Simulation summary

| Crystal | Space group | System | lab value | Functional | Result |
|---|---|---|---|---|---|
| rhombohedral Mn$_3$Ir$_{25}$ | R3 | - | - | r2SCAN | shear modulus 210 GPa; Young's modulus 521 GPa |
| CoO2 | Pbcn | - | - | r2SCAN+U | largest atomic moment 0.36 μB; magnetisation 0.46 T; size of the spin polarisation at Fermi level 100 %; lead of parallel spins over the best other order 25.4 meV per magnetic atom |
| triclinic Mn$_2$VS$_4$ | P-1 | - | - | r2SCAN | largest atomic moment 4.19 μB; magnetisation 0.00 T; lead of parallel spins over the best other order -71 meV per magnetic atom |
| Mn2TiSi | Fm-3m | (111) surface | - | r2SCAN | surface energy 2.2 J/m2 |
| orthorhombic BaFeTe$_3$ | Cmcm | - | - | r2SCAN | largest atomic moment 3.24 μB; magnetisation 0.00 T; size of the spin polarisation at Fermi level 0.00 %; lead of parallel spins over the best other order -130 meV per magnetic atom |
| ZrTiMn4 | R3m | double counting: fixed, bands: r2scan, kelvin: 600 | - | r2SCAN+DMFT at 600 K with a fixed double counting | magnetic ions' share of the states at the poorer edge of the gap by DMFT, taken as 0 if there is no gap or a wide band sets it 0.00 % |
| triclinic HfSe$_6$(P$_2$Se$_6$) | P1 | - | - | r2SCAN+rVV10 | computed band gap 1.5 eV |
| triclinic ordered Ga$_{1.5}$Al$_{0.5}$O$_3$ | P-1 | - | - | r2SCAN | density 5.42 g/cm³; cohesive energy 5.31 eV/atom |
| monoclinic AgTiNbO$_5$ | C2/m | - | - | r2SCAN | density 5.02 g/cm³; energy above competing phases 34 meV/atom; cohesive energy 6.05 eV/atom |
| cubic VMo(210) surface | Pm-3m | - | - | r2SCAN | surface energy 3.2 J/m2 |
| cubic magnesium iron hydride | Fm-3m | - | - | r2SCAN | computed band gap 2.5 eV |
| monoclinic LaCCl | C2/m | - | - | r2SCAN+rVV10 | bulk modulus 32 GPa |
| trigonal SnAsTe | P-3m1 | - | - | r2SCAN+rVV10 | bulk modulus 34 GPa |
| hexagonal Zn$_3$InGaN$_4$ | P6$_3$mc | - | - | r2SCAN | net moment 0.0 μB/atom |
| trigonal ScNiAg$_3$Bi$_3$ | P3m1 | - | - | r2SCAN+rVV10 | energy of formation 0.0 eV/atom |
| monoclinic TiTa$_2$O$_7$ | C2/c | - | - | r2SCAN+rVV10 | computed band gap 2.8 eV |
| orthorhombic La$_2$Sn$_2$Te | Amm2 | - | - | r2SCAN | volume 32 Å³/atom |
| CdIn2SnSb4 | Pmn21 | - | - | r2SCAN+rVV10 | density 5.70 g/cm³; energy above competing phases 10 meV/atom; cohesive energy 2.78 eV/atom |
| LiAlCl4 | P21/c | - | - | PBE0 | net moment 0.0 μB/atom |
| PdAs2 | Pnnm | no spin | - | r2SCAN+rVV10 | energy of formation -0.3 eV/atom |
| monoclinic ScZrPt$_2$GeAs | P2$_1$/m | - | - | r2SCAN+D4 | computed band gap 0.0 eV |
| MnSc2S4 | Fd-3m | - | - | r2SCAN | shear modulus 30 GPa; Young's modulus 79 GPa |
| AlNiBO4 | #62 | - | - | r2SCAN+U | largest atomic moment 1.71 μB; magnetisation 0.00 T; lead of parallel spins over the best other order -4 meV per magnetic atom |
| cubic perovskite BaMoO$_3$ | - | - | density = 7.08 g/cm³ (cubic perovskite, theoretical density) | vdW-DF3-opt2 | density 7.12 g/cm³; energy above competing phases -43 meV/atom; states at Fermi level 0.38 per eV per atom |